uncovered TiN(100) compared with amorphous SiO2 having an OH density of 4.1 nm⁻², initial uptake of MoCl5 after the inhibitor butanethiol (100 Pa; a layer with a one-molecule gap in each cell wherever it stays), gas-phase precursor at a pressure of 10 Pa by transition-state theory on r2SCAN+rVV10 (no better than guessing on published processes) (remark: this method missed its lab check on sticking probabilities; first steps on ideal surfaces, not a film's selectivity; one patch of a glass that a learned potential made; the limits are for a further step that takes 1 s or no time; the slab has a lower form; this approach missed its lab check on selectivity; uptake on SiO2 may be too low; uptake on TiN(100) is rough) => lower-bound estimate of the decadic logarithm of the uptake-rate ratio of TiN(100) to SiO2 at 250 °C -6.0, lower-bound estimate of the decadic logarithm of the uptake-rate ratio of TiN(100) to SiO2 at 400 °C -4.8, lower-bound estimate of the decadic logarithm of the uptake-rate ratio of TiN(100) to SiO2 at 550 °C -4.0, upper limit of the base-10 logarithm of the uptake rate on TiN(100) relative to SiO2 at 250 °C 0.2, upper limit of the base-10 logarithm of the uptake rate on TiN(100) relative to SiO2 at 400 °C 0.1, upper limit of the base-10 logarithm of the uptake rate on TiN(100) relative to SiO2 at 550 °C 0.0